Calculated properties

| Crystal | Space group | System | Method | Remark | Result |
|---|---|---|---|---|---|
| scheelite-type BaWO4 | I41/a | Zr substituting for W, 1 in 8 | OFR2 | doubtful: it includes the strain energy of another functional's geometry | ΔE_sub 2.57 eV |
| SrSbO2Cl | P21/m | - | DFT-HSE06 | - | computed E_gap 4.53 eV |